First-principles data

When unstrained MnSr2O4 (K2MgF4 type, I4/mmm) is measured, a = 3.79, c = 12.43 Å. Calculations on MnSr₂O₄ [No. 139] (+1.6% (001) biaxial strain) with GGA-PBE yield a unit cell dimension a of 3.874 Å, a unit-cell edge length c of 12.49 Å, a mass density of 5.214 g/cm^3, an average distance from each atom to its closest neighbor of 2.102 Å, a min. O–1NN distance of 1.937 Å and a maximum distance from O to its first-shell neighbors of 1.945 Å.

With rSCAN, we obtain for Mn₂Zr Laves phase (treated as non-magnetic) a theoretical band gap of 0.00 eV.

With PW91, we obtain for 3R-calcium disilicide (+2.4% (0001) biaxial strain) a density of states within about 0.2 eV of the Fermi energy of 0.237 states/eV per atom and a mean carrier speed at the Fermi energy of 4.146 10⁵ m/s.

With GGA-PBE, we obtain for MgZnIn4O8 [F-43m] (-1% biaxial strain in the (001) plane) (remark: doubtful) a directionally averaged hole effective mass (harmonic mean) of 1.645 mₑ.